DFT results

a-B0.9Dy0.1O1.5 in contact with 4H-SiC by r2SCAN with hybrid band edges (remark: a learned potential made the glass; 4f levels left out) -> hole tunneling barrier 2.999 eV
Zn0.5625Mg0.4375S0.8125Te0.1875/Ge heterostructure on Ge(110) by HSE06+SOC -> hole barrier from the first layer into the second layer -1.921 eV, computed Eg(first layer) 2.778 eV, computed Eg(second layer) 0.716 eV
perovskite LaRhO3 (110)/monoclinic YTaO4 (001) stack by r2SCAN+rVV10 with HSE06 band edges -> hole barrier from the film into the substrate 2.41 eV, electron barrier from the substrate into the film -1.08 eV
tetragonal ZnP2 (001)/α-SrBr2 (001) stack by r2SCAN+rVV10 with HSE06 band edges -> hole barrier from the film into the substrate 2.16 eV, electron barrier from the substrate into the film -1.22 eV